Calculated properties

Task: estimate the r2SCAN+rVV10 result for the band of the N-C stretch of CH2 bonded to C and N (mixed with the N-C stretch of CH3 bonded to N; skeletal bend at Hf bonded to three N and Si; 3 modes per cell) at the reacting site after the step Si-H* + Hf(NEtMe)4 → Si-Hf(NEtMe)3* + HNEtMe on Si(111) with 100% of its topmost atoms present as Si–H (one H each) (simulation cell of 1.2 nm²) (remark: not checked against measurements; this method's intensities are noisy on Si and Ge, and weak ones by twofold or more; the product may have lower forms).
Answer: infrared intensity (per cell, field normal to the surface) 13 km/mol

Q: What does rev-vdW-DF2 give for the band of the wag of NH2 bonded to Si (3 modes per cell) on (0001) face of beta-Si3N4 carrying 6.0 NH2 sites and 6.0 NH sites per nm² (simulation cell of 1.5 nm²) (remark: not checked against measurements; less sure, as it couples to atoms that were held)?
A: The infrared intensity (per cell, field normal to the surface) is 7.3 km/mol.

Q: What does DFT (PBEsol) give for the band of the antisymmetric deformation of CH3 bonded to Si (4 modes per cell) at the reacting site after the step O-H* + SiMe3Cl → O-SiMe2Cl* + CH4 on α-cristobalite SiO2(101) surface with 4.9 single silanol groups per nm² (simulation cell of 1.6 nm²) (remark: not checked against measurements; the product may have lower forms)?
A: The infrared intensity (per cell, field normal to the surface) is 10 km/mol.